According to r2SCAN, the recoil ejection of F from the surface of F/Ge(100) at a coverage of 15.6 nm⁻² (substrate initially bare with p(2×2) buckled dimers) (F recoil perpendicular to and away from the surface, outermost site, 1 F–Ge surface bond, cell area 1.28 nm², 0 K) (remark: Bader's method divides the host's own bonds unreliably) has an avg. Bader charge (bonded Ge neighbors, pre-kick) of 1.82 e.